DFT results

compound	case	functional	remark	result
H-covered Si(001)-2×1, with one Ge atom just under the site	reaction SiH4(g) + H* → SiH3* + H2(g) (exchange with a surface group; the molecule's Si atom gives one of its own H atoms to the leaving group, and takes the surface's) at a surface Si atom, in-plane supercell area 2.36 nm²	ωB97M-V//r²SCAN+rVV10	not checked against measurements	E_ads of the unreacted molecule (negative = bound) -0.27 eV; E(separated products) − E(separated reactants) -0.09 eV; reaction energy from separated reactants to adsorbed products, before desorption -0.13 eV; E_des of the gaseous product 0.04 eV
Si(001)-(2×1):H at an in-plane strain of +3.0%	reaction GeH4(g) + H* → GeH3* + H2(g) (exchange with a surface group; the two bonds swap partners) at a surface Si atom, in-plane supercell area 2.51 nm²	HSE06-D3(BJ)//r²SCAN+rVV10 with a CCSD(T) cluster correction	not checked against measurements	E_ads of the unreacted molecule (negative = bound) -0.28 eV; E(separated products) − E(separated reactants) -0.29 eV; reaction energy from separated reactants to adsorbed products, before desorption -0.31 eV; E_des of the gaseous product 0.02 eV
α-cristobalite SiO2(101) with 4.9 F per nm²	ligand transfer F* + Hhfac → hfac* + HF, which hands hfac to a top Si atom (originally bonded to 3 O and 1 F), 1.63 nm² cell	rev-vdW-DF2//r²SCAN+rVV10	not checked against measurements	adsorption energy E_ads prior to reaction, with negative values for exothermic adsorption -0.39 eV; energy of reaction between the separated reactants and the separated products 0.90 eV; reaction energy from the separated reactants to the adsorbed products, before desorption 0.87 eV; desorption energy (E_des) of the gas-phase product 0.04 eV; ΔE_rxn (separated reactants → separated products, lowest-energy surface configuration found) 0.71 eV
Cl/Ge(111) at a coverage of one Cl on every top-layer Ge atom	etch step (*Ge)3GeCl + NH3(g) → (*Ge)3Ge(NH2) + HCl(g) (NH3 replacing Cl), A_cell = 1.25 nm²	HSE06-D3(BJ)//r²SCAN+rVV10	not checked against measurements	adsorption energy ΔE_ads of the unreacted species (more negative = more strongly bound) -0.13 eV
otherwise H-covered 4H-SiC(000-1) with bilayer steps	reaction N2(g) → N2* (addition to dangling bonds; one N atom bonds to each site) at an atom of a step's edge and the lower terrace's nearest (bare Si and bare C), 2.62 nm² cell	HSE06-D3(BJ)//r²SCAN+rVV10	not checked against measurements; one of the step's bonds has already formed	E_ads of the unreacted molecule (negative = bound) -0.29 eV
β-Si3N4(0001) with 6.0 NH2 and 6.0 NH per nm²	etch step (*N)2(*NH)Ge(NH2) + HF(g) → (*N)2(*NH)GeF + NH3(g) (HF replacing NH2; Ge in place of the reacting Si atom), 1.50 nm² cell	r²SCAN+rVV10	not checked against measurements	adsorption energy ΔE_ads of the unreacted species (more negative = more strongly bound) -0.81 eV; net energy change from isolated reactants to isolated products -0.65 eV; reaction energy from separated reactants to adsorbed products -0.99 eV; desorption energy of the gas-phase product 0.33 eV